Simulation summary

According to r²SCAN+rVV10, a silicon dangling bond with three oxygen back bonds near the interface between SiO₂ and the polar surfaces of 4H-SiC (4.6 Å into the amorphous SiO2 from interface 1, the Si face, (0001), of 4H-SiC against SiO2, total charge 0, reaction: Si-Cl + H2O → Si-OH + HCl) (remark: one path at one site in one model; an end point may not be fully relaxed; the path dips below its end; the products have a lower arrangement; not checked against measurements) has a product-state energy referenced to the isolated neutral passivated defect and gaseous H₂O of -0.40 eV.

According to r²SCAN+rVV10, a Si dangling bond (backed by one Ge, one O and one Si) near the interface of HfO₂/SiO₂ on Si₀.₇₅Ge₀.₂₅(001) strained to Si (0.6 Å into the Si0.75Ge0.25 from interface 1, the upper (001) face of Si0.75Ge0.25 against SiO2, total charge 0, reaction: Si-H + H2O → Si-OH + H2) (remark: one path at one site in one model; the products have a lower arrangement; not checked against measurements) has a product-state energy referenced to the isolated neutral passivated defect and gaseous H₂O of -0.02 eV.

According to r²SCAN+rVV10, a Si dangling bond (backed by two Si and one O) near the interface of SiO2 on Si(001) (1.2 Å into the Si from interface 1, total charge 0, reaction: Si-H + H2O → Si-OH + H2) (remark: one path at one site in one model; the products have a lower arrangement; not checked against measurements) has a product-state energy referenced to the isolated neutral passivated defect and gaseous H₂O of -0.45 eV.